Simulation summary

Compound; Space group; Case; Functional; Remark; Result; experiment
TiHfCN; R3m; (11-20) surface, 7.9 Å film; PBEsol; doubtful: it includes the strain energy of another functional's geometry; specific surface energy 3.4 J/m2; -
Mg2PdZn; P4/mmm; -; PBEsol; doubtful; Fermi velocity averaged over the Fermi surface 9.388 10⁵ m/s; -
8H-ZnS; P63mc; -; PBE; -; "length of lattice vector a 3.848 angstrom; cell parameter along the c axis 25.17 angstrom"; a = 3.82, c = 24.96 Å (8H)
monoclinic PtPd3SiGe3; Pm; neutral Si vacancy, 32 atoms per supercell; r²SCAN; -; density of states N(E) averaged over approximately EF ± 0.4 eV 0.265 states/eV per atom; -